DFT results

PET-OMAD-S (machine-learned potential) predicts that BrH3K4 (Pm-3m, No. 221) has a bulk modulus of 16 GPa.